DFT results

Crystal	Case	Functional	Remark	d_O-Si [angstrom]	Oxygen–silicon bond distance to the adsorbate [angstrom]
a-SiO2 functionalized with OH at 4.1 groups/nm²	surface O atom (bonded to Si, and to Si of the adsorbate; 0.3 Å below the adsorbate-free surface's top heavy atom; one of 2 alike) beside the adsorbed product of the step O-H* + O-SiI3* → (O)2SiI2* + HI (earlier: SiI4 binds at O-H and loses I as HI), coverage 0.69 per nm²	r2SCAN+rVV10	one small patch, and a learned potential made the glass; the surface is metastable, as it has a lower form; the product may have lower forms	1.63	1.63